Calculated properties

[r2SCAN meta-GGA] Ga2SiF6 in Pnnm: isochoric specific heat capacity (298 K) = 0.642 J/g·K
[r2SCAN meta-GGA] Ca3InN3 in Cmcm: isochoric specific heat capacity (298 K) = 0.531 J/g·K
[r²SCAN+rVV10] SrCuScTe2Se in Cmcm: isochoric specific heat capacity (298 K) = 0.273 J/g·K
[r2SCAN meta-GGA] Ca2Ge7O16 in P-4b2: isochoric specific heat capacity (298 K) = 0.522 J/g·K
[r²SCAN+rVV10] Ca2BrClF2 in P4mm: isochoric specific heat capacity (298 K) = 0.584 J/g·K
[r2SCAN meta-GGA] Y3AlVS7 in P63: isochoric specific heat capacity (298 K) = 0.470 J/g·K
[r²SCAN+rVV10] erniggliite (Tl2SnAs2S6): isochoric specific heat capacity (298 K) = 0.291 J/g·K
[r2SCAN meta-GGA] CaAl2As2O7 in R32: isochoric specific heat capacity (298 K) = 0.602 J/g·K
[r2SCAN meta-GGA] Cd3BeS4 in I-42m: isochoric specific heat capacity (298 K) = 0.373 J/g·K
[r²SCAN+rVV10] Tl2CdBr4 in Pbam: isochoric specific heat capacity (298 K) = 0.205 J/g·K
[r²SCAN+U] SrNi4O8 in R-3m: isochoric specific heat capacity (298 K) = 0.507 J/g·K
[r²SCAN+U] SrFe3O(PO4)3 in P21/m: isochoric specific heat capacity (298 K) = 0.604 J/g·K
[r²SCAN+U] BaMn3(P2O7)2 in P21/c: isochoric specific heat capacity (298 K) = 0.567 J/g·K
[r2SCAN meta-GGA] BaAu2GeS4 in C2221: isochoric specific heat capacity (298 K) = 0.250 J/g·K
[r²SCAN+U] MgCrF6 in R-3: isochoric specific heat capacity (298 K) = 0.836 J/g·K
[r2SCAN meta-GGA] Ba2NbN3 in C2/c: isochoric specific heat capacity (298 K) = 0.302 J/g·K
[r2SCAN meta-GGA] ZnSeO3 in Pnma: isochoric specific heat capacity (298 K) = 0.506 J/g·K
[r2SCAN meta-GGA] Ga2Se2S in Cc: isochoric specific heat capacity (298 K) = 0.350 J/g·K
[r2SCAN meta-GGA] Cd3SiO5 in P4/nmm: isochoric specific heat capacity (298 K) = 0.388 J/g·K
[r²SCAN+rVV10] CaMg5Bi4 in P-3m1: isochoric specific heat capacity (298 K) = 0.239 J/g·K
[r2SCAN meta-GGA] BaMnSi2S6 in C2/c: isochoric specific heat capacity (298 K) = 0.493 J/g·K
[r2SCAN meta-GGA] MgZrN2 in Pnma: isochoric specific heat capacity (298 K) = 0.516 J/g·K
[r²SCAN+U] Ca3Mn2Si4O14 in C2/c: isochoric specific heat capacity (298 K) = 0.690 J/g·K
[r2SCAN meta-GGA] CuZn2F6 in P21/c: isochoric specific heat capacity (298 K) = 0.627 J/g·K
[r2SCAN meta-GGA] CaSn2O5 in P-1: isochoric specific heat capacity (298 K) = 0.429 J/g·K
[r²SCAN+U] YNi2SbO6 in R3: isochoric specific heat capacity (298 K) = 0.452 J/g·K
[r2SCAN meta-GGA] SnNb2O6 in R3m: isochoric specific heat capacity (298 K) = 0.436 J/g·K
[r2SCAN meta-GGA] bradleyite (Na3Mg(CO3)(PO4)): isochoric specific heat capacity (298 K) = 0.898 J/g·K
[r2SCAN meta-GGA] Sr2NBr in R-3m: isochoric specific heat capacity (298 K) = 0.346 J/g·K
[r²SCAN+rVV10] AgAuCl4 in C2/c: isochoric specific heat capacity (298 K) = 0.314 J/g·K
[r²SCAN+rVV10] CsCu2ICl2 in P21/m: isochoric specific heat capacity (298 K) = 0.317 J/g·K
[r2SCAN meta-GGA] OsSbTe in P21/c: isochoric specific heat capacity (298 K) = 0.162 J/g·K